Simulation summary

Sc8C3OSe3 (space group R-3m) was studied in r²SCAN, where its number of electrons in occupied 3d states per Sc atom equals 1.7, its occupied Sc 3d band center relative to the Fermi level equals -2.83 eV, its number of electrons in occupied 2p states per C atom equals 3.5, its occupied C 2p band center relative to the Fermi level equals -2.57 eV, its number of electrons in occupied 2p states per O atom equals 5.0 and its occupied O 2p band center relative to the Fermi level equals -5.91 eV.
Mg2Ag6Sn (space group C2/m) was studied in r²SCAN, where its reflectance at 450 nm equals 69 %, its reflectance at 550 nm equals 72 %, its reflectance at 633 nm equals 71 % and its reflectance at 650 nm equals 71 %.
C6H16In2N2Se5 (space group C2/c) was studied in r2SCAN+rVV10 shifted to the HSE06 gap, where its static refractive index n(0) equals 2.04, its high-frequency dielectric constant equals 4.15, its index of refraction at 589 nm equals 2.12, its long-wavelength refractive-index anisotropy equals 0.145, its birefringence Δn at 589 nm equals 0.164 and its Abbe no. equals 15.
Zr3PtO (space group Cmcm) was studied in r²SCAN, where its N(E_F) equals 0.52 per eV per atom.
BaSrMgGa (space group F-43m) was studied in r²SCAN, where its bare Drude plasma energy equals 3.77 eV, its position of the lowest plasmon resonance equals 9.38 eV, its Q_LSP (−ε′/ε″) at 633 nm equals 0.31, its solar absorptivity of the opaque material equals 39 %, its visible light transmission (VLT) through a 10 nm film equals 28 % and its average imaginary part of the interband relative permittivity (800–2500 nm) equals 26.
Within r2SCAN+rVV10 shifted to the HSE06 gap, C24H30N8O6S2 (space group P-1) is found to have a principal refractive index at 589 nm (18° from b) of 1.63, a real part of the refractive index at 589 nm with the electric field 35° off the a axis of 1.79 and a RI at 589 nm (34° from the c axis) of 2.30.
Within r²SCAN, CuGa12Al6 (space group R-3) is found to have an imaginary part of the interband dielectric function at 3 eV of 12 and an imaginary part of the interband dielectric function at 5 eV of 3.2.
Sr3Sn2O7 (space group Cmcm) was studied in r²SCAN, where its electron band mass equals 0.42 m₀.
FeNiPt4 (space group Cmmm) was studied in r²SCAN, where its magnetization M equals 0.96 μB per atom.
Within r2SCAN+rVV10, C13H15Cl4NO4 (space group P2_1) is found to have a shortest H–N distance of 1.04 angstrom, a shortest C–H distance of 1.08 angstrom, a shortest C–O distance of 1.21 angstrom, a shortest C–C distance of 1.39 angstrom, a shortest C–N distance of 1.51 angstrom and a shortest C–Cl distance of 1.71 angstrom.
Within r²SCAN, FeRh5 (space group C2/m) is found to have an E_form of -0.06 eV per atom.
Within r²SCAN, Ag2Cr2VS6 (space group C2/m) is found to have an average Bader charge of Ag of 0.42 e, an average Bader charge of Cr of 1.40 e, an average Bader charge of V of 1.62 e and an average Bader charge of S of -0.88 e.
Within r²SCAN, Y3Mg3Au2Al (space group P-62m) is found to have a real part of the dielectric constant at a wavelength of 633 nm of -9.0 and an imaginary relative permittivity (2nk) at 633 nm of 20.
BaAg2Sn (space group R-3m) was studied in r²SCAN, where its small-sphere absorption in water over the 400–700 nm range equals 26 μm²/μm³ and its small-sphere absorption in water over the 700–1350 nm range equals 5.3 μm²/μm³.
Within r²SCAN, Hf3Ti3CoTe2 (space group P-62m) is found to have a small-sphere absorption in water over the 400–700 nm range of 14 μm²/μm³ and a small-sphere absorption in water over the 700–1350 nm range of 4.0 μm²/μm³.
Within r²SCAN, Mg5Au2Ge (space group Pbam) is found to have an average Bader charge of Mg of 1.55 e, an average Bader charge of Au of -2.58 e and an average Bader charge of Ge of -2.58 e.